We ran PET-OMat-S+D3(BJ) (machine-learned potential) on InSc2Y2N5 (R3m, rhombohedral) (remark: without LO-TO splitting) and found that its highest-frequency Γ mode without LO–TO splitting is 603 cm^-1.
We ran SevenNet-l3i5 (machine-learned potential) on GeSi3 (Fmm2, orthorhombic) (-1.5% strain along [001], no Poisson relaxation) and found that its E_strain is 1.811 meV atom⁻¹ and its axial stress under uniaxial loading (tensile positive) is -1.750 GPa.